Simulation summary

Crystal  Symmetry  System  Theory  Remark  Result  lab value
Br1 Mo6 S7  R-3  far pair  BEEF-vdW  -  calculated widest gap in the density of states around E_F 0.753 eV; calculated HOMO-LUMO gap 0.000 eV  -
LaZrSbO6  P312  (11-20) surface, 8.1 Å film  hybrid DFT (HSE06)  -  ionisation energy 7.66 eV  -
MnFe2PdNi2  P4mm  (110) surface, 7.4 Å film  hybrid DFT (HSE06)  -  WF 4.32 eV  -
Sn3Si5  Pm  neutral O interstitial, 32-atom cell, Sn-rich  DFT (PBEsol)  -  E_f -2.81 eV  -
zinc-blende gallium phosphide  -  Sc-on-Ga substitution, 1 in 16  DFT (r2SCAN)  -  a-axis lattice constant 5.485 Å; mean dopant-site bond length (CN = 4) 2.521 Å; lattice volume change on a per-atom basis 1.841 %  -
(100)-oriented Ir1 La1 O1 Sb1 surface  P4/nmm  10.5 Å film  DFT (PBEsol)  -  DOS near E_F (about ±0.2 eV) 0.298 states/eV per atom  -
L10 PtMn  -  -  WC  not the ground state  DOS near E_F (about ±0.4 eV) 0.689 states/eV per atom; spin polarisation near the Fermi level 3.33 %; largest local magnetic moment (spin contribution) 3.726 μB  ordered moment = 4.3 μB (for Mn, neutron diffraction)
MgCd2Se3  P-3m1  (10-10) surface, 10.3 Å film  DFT (PBEsol)  -  calculated bandgap 0.39 eV  -
SrCa2Zn2Ga7  R-3m  -  DFT (PBEsol)  -  bulk elastic modulus 58 GPa  -
YSc2PtGa3Ge2  Amm2  -  DFT (r2SCAN)  -  volume 18.3 Å^3/atom  -
As1 Si1 Te2 Ti2  P-4m2  2D sheet, 1 layer  rVV10  -  WF 4.83 eV  -
Al5 Co1  I4/mcm  -  DFT-LDA  -  DOS near E_F (about ±0.4 eV) 0.344 states/eV per atom  -
Mg1 S8 Ti4  R-3m  Cl-on-S substitution (3-fold site), 1 in 32  hybrid DFT (HSE06)  -  substitution energy -0.56 eV  -
(101)-oriented Nb1 Rh1 surface  P4/mmm  9.1 Å film  r2SCAN+D3(BJ)  -  DOS near E_F (about ±0.2 eV) 0.874 states/eV per atom  -
(110)-oriented C5 Hf1 Ti4 surface  I4/mmm  8.7 Å film  OFR2  -  calculated bandgap 0.00 eV  -
As1 Au1 Cu1 K4 P1  Cm  -  AM05+U  -  volume 27.7 Å^3/atom  -
(110)-oriented Nb1 Ni1 Sn1 surface  F-43m  10.5 Å film  DFT-LDA  -  DOS near E_F (about ±0.2 eV) 0.511 states/eV per atom  -
SiO2 (silica)  Ibam  Ir-on-Si substitution (site 1 of 2), 16.7% Ir  HSEsol  -  calculated widest gap in the density of states around E_F 2.048 eV; calculated HOMO-LUMO gap 2.048 eV; total spin magnetic moment of the cell 1 μB; largest local magnetic moment (spin contribution) 0.473 μB  undoped SiO2 (phase not stated): band gap = 8.95 eV
Au2 Co1 Mn2 N1 Ni3  Fmm2  -  OFR2  doubtful: it includes the strain energy of another functional's geometry  ΔE_mix vs. I4/mmm Mn2Ni4Au2N and I4/mmm Mn2Co4Au2N 10.05 meV per atom  -
(110)-oriented Al5 Ni4 Rh1 surface  P4/mmm  6.1 Å film  DFT (r2SCAN)  -  average nearest-neighbor distance 2.448 Å; geometric slab thickness excluding atomic radii 4.309 Å; shortest interatomic distance 2.371 Å  -
Rh5 Si1 Ti2  Pbam  -  hybrid DFT (HSE06)  -  DOS near E_F (about ±0.4 eV) 0.289 states/eV per atom; G_VRH 116.3 GPa; isotropic Young's modulus in the Voigt–Reuss–Hill (VRH) scheme 303.0 GPa; ν_H 0.303  -
Pt3 S5 Se1  -  Sb-on-Pt substitution (next to 6 S) in a sheet, 1 in 9  hybrid DFT (HSE06)  -  substitution energy 1.32 eV  -
Mn3 Pd4 Zn1  I4/mmm  neutral Pd monovacancy, 32-atom cell, from the pure elements  PET-OMat-S (machine-learned potential)  -  E_f 1.86 eV  -
Ca1 Ge1 O4 Sr1  Cmcm  -  DFT (r2SCAN)  -  average electron effective mass 0.42 m₀  -